With Boltzmann equation in r2SCAN, with Cr's mass set to 69.7, we obtain for CrRh3O6 (R3) (temperature: 300, mass of: Cr, mass: 69.7) (remark: without scattering by spins) a lattice thermal conductivity along b at 300 K by the Boltzmann equation in r2SCAN, with one element's mass changed of 54.95 W/(m K) and a lattice thermal conductivity along c at 300 K by the Boltzmann equation in r2SCAN, with one element's mass changed of 58.84 W/(m K).

Calculations on Zn2MnO3 (Cmc21) (temperature: 300, mass of: Mn, mass: 65.4) with Boltzmann equation in r2SCAN, with Mn's mass set to 65.4 (remark: without scattering by spins) yield a lattice thermal conductivity along b at 300 K by the Boltzmann equation in r2SCAN, with one element's mass changed of 15.59 W/(m K) and a lattice thermal conductivity along c at 300 K by the Boltzmann equation in r2SCAN, with one element's mass changed of 20.56 W/(m K).